DFT results

With VASP (PBEsol), we obtain for H in Mo with 10 ppm Ti at 250 °C a migration energy of 0.112 eV, a binding energy of the trap of 0.204 eV and a common logarithm of the apparent diffusivity in square meters per second of -8.156. Calculations on H in Rh with 8 ppm of Ir impurities (+1.2 GPa, 135 °C) with PBE (remark: positive pressure is hydrostatic tension) yield a migration energy of 0.471 eV and a binding energy of the trap of -0.0124 eV. Calculations on H in Cu–10 ppm Ti at 250 °C with our DFT code (LDA) yield a migration energy of 0.406 eV, a binding energy of the trap of 0.118 eV, a common logarithm of the apparent Sieverts' law solubility coefficient in mol/(m³ √Pa) of -2.10 and a log10 of the permeation coefficient in mol/(m·s·√Pa) of -12.30. With PBE, we obtain for H in Cu–2 ppm Ca at 150 °C a migration energy of 0.355 eV and a binding energy of the trap of 0.180 eV.